Calculated properties

crystal, symmetry, functional, result
Au2Ga, Cmc21, r²SCAN, ΔHf -0.14 eV/atom
Sr3B2N4, Pm-3m, r²SCAN, "bandgap (r2SCAN, SOC not included) 2.42 eV"